formula	space group	case	method	mean outward shift of the defect site's first shell of neighbours [Å]	largest shift of a host atom [Å]
Fe<sub>2</sub>Ni<sub>9</sub>Zn	No. 123	V<sub>Ni</sub><sup>×</sup> (site 1 of 4), 48 atoms/cell	PBEsol	-0.018	0.075
half-Heusler ZrIrAs	-	V<sub>As</sub><sup>×</sup>, 48 atoms/cell	r2SCAN	0.097	0.097
Ta<sub>5</sub>W<sub>6</sub>Mo	No. 71	V<sub>W</sub><sup>×</sup> (next to 2 Mo and 6 Ta), 24 atoms/cell	r2SCAN	-0.054	0.079
Ag<sub>3</sub>SbF<sub>12</sub>	No. 2	V<sub>F</sub><sup>×</sup> (site 1 of 6), 32 atoms/cell	r2SCAN	0.136	0.384